At the optB88-vdW//rev-vdW-DF2 level, the Rh(100) surface reaction Rh(acac)3* + O* → Rh(CH₃C(O)CHC(CH₂)O)(acac)2* + OH* (acac: acetylacetonate) (remark: this method puts whole depositions too far uphill) shows a reaction energy for separately adsorbed reactants and products of -1.87 eV.